First-principles data

zinc blende CdSe in F-43m, No. 216, +3% uniaxial deformation along [001]; vdW-DF-C09; elastic strain energy: 1.770 meV atom⁻¹; uniaxial normal stress (compression negative): 0.692 GPa
ordered MoSe0.5S1.5, sheet, biaxially strained in plane by -0.8%; DFT-LDA; elastic strain energy: 2.323 meV atom⁻¹; mean normal membrane stress (tension positive): -1.424 N/m
cubic TiEuO3 in Pm-3m, No. 221, (110) plane strained biaxially by -1.2%; SevenNet-0 (machine-learned potential); elastic strain energy: 3.698 meV atom⁻¹; mean in-plane stress σ_∥ (positive = tensile): -4.119 GPa
Fe2CoPd in Cmmm, -1% biaxial strain in the (010) plane; DFT (PBEsol) (remark: doubtful); elastic strain energy: 0.837 meV atom⁻¹
CsTlCl3 in Fm-3m, +2% uniaxial strain along [110]; r2SCAN meta-GGA; elastic strain energy: 0.424 meV atom⁻¹; uniaxial normal stress (compression negative): 0.238 GPa
monoclinic W2GaCuO8 in P2, No. 3, (001) plane strained biaxially by -1.5%; DFT (PBEsol); elastic strain energy: 4.173 meV atom⁻¹; mean in-plane stress σ_∥ (positive = tensile): -4.334 GPa
Hf3Nb2O10 in I4/mmm, -2.4% biaxial strain in the (001) plane; r2SCAN meta-GGA (remark: doubtful: two programs disagree under PBEsol); elastic strain energy: 26.52 meV atom⁻¹
trigonal YLaO3 in P3m1, No. 156, +3% biaxial strain in (0001), no Poisson relaxation; DFT (PBE); elastic strain energy: 26.26 meV atom⁻¹; mean in-plane stress σ_∥ (positive = tensile): 8.598 GPa
tetragonal NbTiBa2O6 in P4/mmm, No. 123, +2% uniaxial deformation along [100]; DFT (PBEsol) (remark: doubtful: it includes the strain energy of another functional's geometry); elastic strain energy: 10.24 meV atom⁻¹
In3GaP2As2 in Cm, +1% uniaxial strain along [010]; DFT (PBEsol); elastic strain energy: 0.656 meV atom⁻¹; uniaxial normal stress (compression negative): 0.851 GPa
ZrMo3C2N2 in P-3m1, +3% biaxial strain in the (11-20) plane; PET-OMAD-S (machine-learned potential); elastic strain energy: 33.40 meV atom⁻¹; mean in-plane stress σ_∥ (positive = tensile): 16.00 GPa
Ta3SnS6 in P63/mcm, -2% biaxial strain in the (0001) plane; CHGNet 0.3.0 (machine-learned potential); elastic strain energy: 7.403 meV atom⁻¹; mean in-plane stress σ_∥ (positive = tensile): -2.854 GPa